Computed values

| Compound | Space group | Case | Method | Remark | Result |
|---|---|---|---|---|---|
| β-wolfram | - | substitutional Sc impurity (12-fold site), 1-in-32 replacement | DFT (r2SCAN) | - | density of states within about 0.4 eV of the Fermi level 0.466 states/eV per atom |
| Al2SrTe4 (100) | P4/nbm, No. 125 | 12.3 Å slab | DFT (LDA) | - | calculated smallest direct gap 1.881 eV |
| InAl2P2As | Cm | (010) surface, 8.0 Å film | DFT (r2SCAN) | - | ionization potential 5.77 eV |
| ZrHfS4 | C2/c, No. 15 | neutral Zr-site vacancy, vs. pure elements, 36 atoms/cell | HSE06+D3(BJ) | doubtful: it includes the strain energy of another functional's geometry | defect formation energy 9.74 eV |
| SnSi4C3Ge2 | P3m1, No. 156 | neutral Si-on-C antisite (next to 3 Si and 1 Sn), vs. pure elements, 30 atoms/cell | SCAN | doubtful: it includes the strain energy of another functional's geometry | defect formation energy -1.08 eV |
| TiNbV | P4/nmm | neutral V vacancy, 24-atom cell | DFT (PBEsol) | - | density of states within about 0.4 eV of the Fermi level 1.459 states/eV per atom |
| Cr3Si-type PtV3 | - | Ta at the vanadium position, 1-in-24 replacement | hybrid DFT (HSE06) | doubtful: it includes the strain energy of another functional's geometry | substitution energy 0.15 eV |
| ZnAuLaCa | F-43m, No. 216 | - | DFT (PBEsol) | - | bulk modulus 58 GPa |
| ZnAu (001) | P213, No. 198 | 10.0 Å slab | vdW-DF3-opt1 | - | work function 4.89 eV |
| BaSbAsP | Cm | - | DFT (PBEsol) | - | energy of formation -0.57 eV per atom |
| Ga2Rh5Ge | Pbam, No. 55 | - | DFT (PBEsol) | - | density of states within about 0.4 eV of the Fermi level 0.553 states/eV per atom |
| Fe2MnScC | P4/mmm, No. 123 | neutral C-site vacancy, 40-site supercell | DFT (r2SCAN) | - | density of states within about 0.4 eV of the Fermi level 0.866 states/eV per atom; spin polarisation near the Fermi level -32.17 %; net spin moment of the cell 23.82 μB; largest spin moment on one atom 3.155 μB |
| trisilver arsenate | P-1, No. 2 | neutral O-site vacancy (site 2 of 4), vs. pure elements, 32 atoms/cell | DFT (r2SCAN) | - | defect formation energy 1.84 eV |
| chalcopyrite silver indium disulfide | - | Ti at the In position, 1-in-10 replacement | DFT (r2SCAN) | - | net spin moment of the cell 0.995 μB; largest spin moment on one atom 0.757 μB |
| C15 Co2Nb | - | Ir at the Nb position, 1-in-8 replacement | DFT (PBEsol) | doubtful | net spin moment of the cell 4.032 μB; largest spin moment on one atom 0.289 μB |
| Cu4Zn5 | I4/mmm | - | SCAN+rVV10 | - | density of states within about 0.2 eV of the Fermi level 0.205 states/eV per atom |
| HfZr2Pd | P4/mmm | neutral Hf vacancy, 32-atom cell | r2SCAN-L | - | density of states within about 0.4 eV of the Fermi level 1.011 states/eV per atom |
| CdZn3O4 | Pmn21 | Mg substituting for Cd, 1 in 4 | DFT (r2SCAN) | - | substitution energy -3.33 eV |
| RhTaZr2 (110) | P4/mmm, No. 123 | 9.3 Å slab | DFT (PBEsol) | - | surface energy 2.01 J/m² |
| InPt6Cr | P4/mmm, No. 123 | - | TM | - | density of states within about 0.4 eV of the Fermi level 0.865 states/eV per atom; spin polarisation near the Fermi level 39.19 %; largest spin moment on one atom 2.554 μB |
| Au4HfSc (010) | C2/m, No. 12 | 7.0 Å slab | r2SCAN+SOC | - | work function 4.06 eV |
| In7GaAs6Sb2 | Pm | Pb substituting for In (site 6 of 7), 1 in 14 | DFT (r2SCAN) | - | lattice constant a 10.75 Å; lattice constant b 4.381 Å; lattice constant c 10.72 Å; mean distance from the doped site to its 4 nearest neighbours 2.817 Å; change in volume per atom 1.392 % |
| ThNAt | P4/nmm, No. 129 | ultrathin sheet, N = 2 layers | MS0 | - | ionization potential 5.71 eV |
| NbCoSr2O6 | Fm-3m, No. 225 | - | BLYP | - | calculated widest gap near the Fermi level 0.896 eV; calculated gap between filled and empty levels 0.896 eV |
| HfCu2Se3 | P21/m, No. 11 | - | r2SCAN+D3(BJ) | - | mean distance from Hf to its 10 nearest neighbours 2.780 Å |
| Tl5ScS4 | C2/m, No. 12 | ultrathin sheet, N = 2 layers | r2SCAN+rVV10 | doubtful: the cells may differ in a second way, such as a distortion that only some of them made, so their differences needn't come from the stated change | calculated band gap 0.84 eV |
| Ga3Mg (111) | Pm-3m, No. 221 | 7.2 Å slab | PET-OMAD-S (machine-learned potential) | - | surface energy 0.55 J/m² |
| Sn4In2CuAu | P3m1, No. 156 | neutral In-on-Cu antisite, vs. pure elements, 32 atoms/cell | DFT (LDA) | doubtful: it includes the strain energy of another functional's geometry | defect formation energy 0.06 eV |
| AlGa4P4As | I-4m2, No. 119 | neutral Al-on-As antisite, vs. pure elements, 50 atoms/cell | DFT (r2SCAN) | - | defect formation energy 3.12 eV |
| PtTa (101) | P4/mmm, No. 123 | 9.2 Å slab | DFT (r2SCAN) | - | work function 4.88 eV |
| La8Ag2Al | C2/m | (010) surface, 7.7 Å film | DFT (PBEsol) | doubtful: the cells may differ in a second way, such as a distortion that only some of them made, so their differences needn't come from the stated change | surface energy 0.90 J/m² |
| SnGeTe3 (010) | Ima2, No. 46 | 6.3 Å slab | hybrid DFT (HSE06) | doubtful: it includes the strain energy of another functional's geometry | surface energy 0.00 J/m² |